VNb3P4 [Pmm2, #25] | PET-OMat-S (machine-learned potential) (remark: without LO-TO splitting) | top zone-centre optical mode: 411 cm-1
gamma-InSe [R3m, #160], [11-20] axis strained uniaxially by +0.75% | PET-MAD-S 1.6+D3(BJ) (machine-learned potential) (remark: without LO-TO splitting) | top zone-centre optical mode: 232 cm-1 [measured: unstrained InSe (γ (3R), R3m): highest zone-centre phonon 225 cm⁻¹ (single crystal, A1 nonpolar mode, Raman scattering)]
B2 AuCd [Pm-3m] | rVV10 (remark: without LO-TO splitting) | top zone-centre optical mode: 108 cm-1
Co2NiSi6 [P-3m1], -1.2% biaxial strain in the (0001) plane | GFN1-xTB (tight binding) (remark: without LO-TO splitting) | top zone-centre optical mode: 373 cm-1
MgAl2 [Fd-3m], -0.75% biaxial strain in the (001) plane | PBE (remark: without LO-TO splitting) | top zone-centre optical mode: 440 cm-1
LuIn3 [Pm-3m, #221] | PBEsol (remark: without LO-TO splitting) | top zone-centre optical mode: 143 cm-1
B1 GdN, +1% (110) biaxial strain | PET-OMat-S (machine-learned potential) (remark: without LO-TO splitting) | top zone-centre optical mode: 80 cm-1
BiNiO3 [R3c, #161] | SevenNet-l3i5 (machine-learned potential) (remark: doubtful: it relaxed to a cell whose proportions differ from the given one's by over 8%; without LO-TO splitting) | top zone-centre optical mode: 405 cm-1